- ZnInGaO₄ (No. 160), vanadium dopant on an indium site, Δμi = 0 for all elements, relative to the elemental phases: r2SCAN with HSE06 band edges (remark: not checked against measurements) defect formation enthalpy with the Fermi energy at midgap -2.31 eV, preferred defect charge q with the electron chemical potential at mid-gap 1 e